DFT results

At the r2SCAN ΔSCF on r2SCAN+rVV10 geometries level, an N atom (in C4H13N2Si; bonded to 2 C and Si; accepting an H bond from N; one of 2 alike) of the adsorbed product of the step N-H* + SiH(NMe2)3 → N-SiH(NMe2)2* + HNMe2 on TiN(111), with a full layer of NH in the places of the next N (coverage 1.08 per nm²) (remark: its lab check passed, but had no case like this; an idealized termination; the product may have lower forms) shows an initial-state contribution to the N 1s core-level shift relative to the substrate peak of 0.10 eV.

According to r2SCAN ΔSCF on r2SCAN+rVV10 geometries, an N atom (in C11H24N3Zr, which has no bond to the surface; bonded to H, 2 C and Zr) of reacted ZrCp(NMe2)3 (turned into C11H24N3Zr (with H from the slab, with no bond to the surface)) on H-covered Ru(0001) (θ = 1 ML, fcc sites) (adsorbed at a surface density of 0.99 × 10¹⁴ per cm²) (remark: not checked against measurements; other products may be lower) has an initial-state part of the N 1s shift (relative to N bonded to 2 C and Zr in gaseous ZrCp(NMe2)3, a mean over 3 such atoms, after adding the adsorbate-free surface's work function) of 4.05 eV.